First-principles data

Pca2_1 ZrO2 (001) slab in vacuum (6 cation layers), polar axis c, at +3% biaxial strain, bare, faces named by its polarization as cut | r2SCAN+rVV10 (remark: not checked against measurements; the film left that phase as it relaxed, and what it became depends on the search) | distance between cation planes 1 and 2, counting from the positively polarised side: 2.202 angstrom | distance between cation planes 2 and 3, counting from the positively polarised side: 2.795 angstrom | distance between cation planes 3 and 4, counting from the positively polarised side: 2.247 angstrom | distance between cation planes 4 and 5, counting from the positively polarised side: 2.795 angstrom | distance between cation planes 5 and 6, counting from the positively polarised side: 2.203 angstrom
Pca2_1 Hf0.5Zr0.5O2 (111) slab in vacuum (8 cation layers), polar axis c, Hf and Zr in alternate planes, with 4 × (O replaced by 2 F) on each face per 45 Å² cell | r2SCAN+rVV10 (remark: not checked against measurements) | distance between cation planes 1 and 2, counting from the positively polarised side: 3.154 angstrom | distance between cation planes 2 and 3, counting from the positively polarised side: 2.953 angstrom | distance between cation planes 3 and 4, counting from the positively polarised side: 2.962 angstrom | distance between cation planes 4 and 5, counting from the positively polarised side: 2.964 angstrom | distance between cation planes 5 and 6, counting from the positively polarised side: 2.968 angstrom | distance between cation planes 6 and 7, counting from the positively polarised side: 2.984 angstrom
free-standing HfO2 slab (parent phase: monoclinic P21/c, orientation: (-101), cation layers: 8), with 2 × (O replaced by 2 F) on each face per 35 Å² cell | r2SCAN+rVV10 (remark: not checked against measurements) | d_1,2 (cation layers numbered from the surface, mean of both surfaces): 1.974 angstrom | d_2,3 (cation layers numbered from the surface, mean of both surfaces): 1.986 angstrom | d_3,4 (cation layers numbered from the surface, mean of both surfaces): 1.970 angstrom | d_4,5 (cation layers numbered from the surface, mean of both surfaces): 1.978 angstrom